First-principles data

Crystal & Space group & System & Theory & Remark & Result \\
\hline
Zr3N2 & R-3c & - & r2SCAN & - & median-to-maximum ratio of the plasma frequencies along the three principal axes 0.72; flat-surface solar absorptance 49 %; visible light transmittance of a film 10 nm thick 38 %; −ε$_1$/ε$_2$ at 633 nm 0.00; reflectivity at 633 nm 45 %; ΔR between polarizations at 633 nm 3 points \\
orthorhombic HfSe$_5$ & Cmcm & - & r²SCAN+rVV10 & only rough, in a semimetal & median-to-maximum ratio of the plasma frequencies along the three principal axes 0.74 \\
monoclinic VCu & P2$_1$/m & - & r2SCAN & - & median-to-maximum ratio of the plasma frequencies along the three principal axes 0.85; flat-surface solar absorptance 40 %; visible light transmittance of a film 10 nm thick 15 %; −ε$_1$/ε$_2$ at 633 nm 0.00; reflectivity at 633 nm 60 %; ΔR between polarizations at 633 nm 10 points \\
tetragonal FePd$_8$ & I4/mmm & - & r2SCAN & - & median-to-maximum ratio of the plasma frequencies along the three principal axes 1; flat-surface solar absorptance 27 %; visible light transmittance of a film 10 nm thick 20 %; −ε$_1$/ε$_2$ at 633 nm 0.80; reflectivity at 633 nm 73 %; ΔR between polarizations at 633 nm 1 points \\
TmTaB4 & P6/mmm & - & r2SCAN & - & median-to-maximum ratio of the plasma frequencies along the three principal axes 1; flat-surface solar absorptance 45 %; visible light transmittance of a film 200 nm thick 0.00 %; −ε$_1$/ε$_2$ at 555 nm 0.00; reflectivity at 555 nm 52 %; ΔR between polarizations at 555 nm 2 points \\
tetragonal Y$_3$CSb & P4/mbm & - & r2SCAN & - & median-to-maximum ratio of the plasma frequencies along the three principal axes 0.84; flat-surface solar absorptance 54 %; −ε$_1$/ε$_2$ at 1550 nm 0.00; reflectivity at 1550 nm 50 %; ΔR between polarizations at 1550 nm 5 points \\
parkerite (Ni$_3$Bi$_2$S$_2$) & - & - & r2SCAN & - & median-to-maximum ratio of the plasma frequencies along the three principal axes 0.94; flat-surface solar absorptance 44 %; visible light transmittance of a film 200 nm thick 0.00 %; −ε$_1$/ε$_2$ at 555 nm 0.00; reflectivity at 555 nm 50 %; ΔR between polarizations at 555 nm 7 points \\
tetragonal La$_3$BiO$_2$ & I4/mmm & - & r2SCAN & - & median-to-maximum ratio of the plasma frequencies along the three principal axes 1; flat-surface solar absorptance 58 %; visible light transmittance of a film 10 nm thick 59 %; −ε$_1$/ε$_2$ at 633 nm 0.00; reflectivity at 633 nm 18 %; ΔR between polarizations at 633 nm 1 points \\
tetragonal Zr$_{21}$S$_8$ & I4/m & - & r2SCAN & - & median-to-maximum ratio of the plasma frequencies along the three principal axes 0.39; flat-surface solar absorptance 44 %; visible light transmittance of a film 10 nm thick 26 %; −ε$_1$/ε$_2$ at 633 nm 0.00; reflectivity at 633 nm 53 %; ΔR between polarizations at 633 nm 3 points \\
Pd6Te & R-3m & - & r2SCAN & - & median-to-maximum ratio of the plasma frequencies along the three principal axes 1; flat-surface solar absorptance 35 %; visible light transmittance of a film 10 nm thick 27 %; −ε$_1$/ε$_2$ at 800 nm 0.41; reflectivity at 800 nm 66 %; ΔR between polarizations at 800 nm 0 points \\
hexagonal ThCo$_2$Ga$_3$ & P6/mmm & - & r2SCAN & - & median-to-maximum ratio of the plasma frequencies along the three principal axes 1; flat-surface solar absorptance 46 %; visible light transmittance of a film 200 nm thick 0.00 %; −ε$_1$/ε$_2$ at 555 nm 0.02; reflectivity at 555 nm 49 %; ΔR between polarizations at 555 nm 9 points \\
cubic La$_4$Te$_3$S & Pm-3m & - & r²SCAN+rVV10 & - & median-to-maximum ratio of the plasma frequencies along the three principal axes 1; flat-surface solar absorptance 50 %; visible light transmittance of a film 10 nm thick 70 %; −ε$_1$/ε$_2$ at 633 nm 0.01; reflectivity at 633 nm 28 %; ΔR between polarizations at 633 nm 0 points \\
orthorhombic SrMgSn & Pnma & - & r2SCAN & only rough, in a semimetal & median-to-maximum ratio of the plasma frequencies along the three principal axes 0.78 \\
Sc2CrC3 & Pbam & - & r2SCAN & - & median-to-maximum ratio of the plasma frequencies along the three principal axes 0.51; flat-surface solar absorptance 52 %; visible light transmittance of a film 200 nm thick 0.00 %; −ε$_1$/ε$_2$ at 555 nm 0.00; reflectivity at 555 nm 40 %; ΔR between polarizations at 555 nm 9 points \\
rhombohedral LaNi$_2$Si & R-3m & - & r2SCAN & - & median-to-maximum ratio of the plasma frequencies along the three principal axes 1; flat-surface solar absorptance 40 %; visible light transmittance of a film 10 nm thick 33 %; −ε$_1$/ε$_2$ at 633 nm 0.44; reflectivity at 633 nm 60 %; ΔR between polarizations at 633 nm 10 points \\
trigonal GeSb$_4$S$_4$ & P-3m1 & wavelength: 633, thickness: 10 & r2SCAN & only rough, in a semimetal & median-to-maximum ratio of the plasma frequencies along the three principal axes 1 \\
Nd2Cu2Hg & P4/mbm & - & r2SCAN & - & median-to-maximum ratio of the plasma frequencies along the three principal axes 0.88; flat-surface solar absorptance 40 %; visible light transmittance of a film 10 nm thick 37 %; −ε$_1$/ε$_2$ at 633 nm 0.41; reflectivity at 633 nm 54 %; ΔR between polarizations at 633 nm 6 points \\
NiAs-type chromium monoantimonide & - & - & r2SCAN & - & median-to-maximum ratio of the plasma frequencies along the three principal axes 0.93; flat-surface solar absorptance 50 %; visible light transmittance of a film 10 nm thick 22 %; −ε$_1$/ε$_2$ at 633 nm 0.00; reflectivity at 633 nm 48 %; ΔR between polarizations at 633 nm 1 points \\
NiGeSb & Pbca & - & r²SCAN+rVV10 & - & median-to-maximum ratio of the plasma frequencies along the three principal axes 0.95; flat-surface solar absorptance 39 %; visible light transmittance of a film 10 nm thick 10 %; −ε$_1$/ε$_2$ at 633 nm 0.00; reflectivity at 633 nm 62 %; ΔR between polarizations at 633 nm 5 points \\
Hf2Si & I4/mcm & - & r2SCAN & - & median-to-maximum ratio of the plasma frequencies along the three principal axes 0.57; flat-surface solar absorptance 47 %; visible light transmittance of a film 10 nm thick 26 %; −ε$_1$/ε$_2$ at 633 nm 0.00; reflectivity at 633 nm 49 %; ΔR between polarizations at 633 nm 2 points \\
rhombohedral In$_3$Se$_2$ & R-3m & - & r²SCAN+rVV10 & - & median-to-maximum ratio of the plasma frequencies along the three principal axes 1; flat-surface solar absorptance 51 %; visible light transmittance of a film 10 nm thick 20 %; −ε$_1$/ε$_2$ at 633 nm 0.00; reflectivity at 633 nm 43 %; ΔR between polarizations at 633 nm 6 points \\
tetragonal SrCu$_9$Zn$_2$ & I4$_1$/amd & - & r2SCAN & - & median-to-maximum ratio of the plasma frequencies along the three principal axes 0.81; flat-surface solar absorptance 21 %; visible light transmittance of a film 10 nm thick 41 %; −ε$_1$/ε$_2$ at 633 nm 2.30; reflectivity at 633 nm 83 %; ΔR between polarizations at 633 nm 3 points \\
orthorhombic PrGeSi & Imma & - & r2SCAN & - & median-to-maximum ratio of the plasma frequencies along the three principal axes 0.81; flat-surface solar absorptance 36 %; visible light transmittance of a film 10 nm thick 24 %; −ε$_1$/ε$_2$ at 633 nm 0.40; reflectivity at 633 nm 62 %; ΔR between polarizations at 633 nm 16 points \\
tetragonal Ta$_5$S$_2$ & I4/mmm & - & r2SCAN & - & median-to-maximum ratio of the plasma frequencies along the three principal axes 1; flat-surface solar absorptance 42 %; visible light transmittance of a film 10 nm thick 23 %; −ε$_1$/ε$_2$ at 633 nm 0.00; reflectivity at 633 nm 55 %; ΔR between polarizations at 633 nm 8 points \\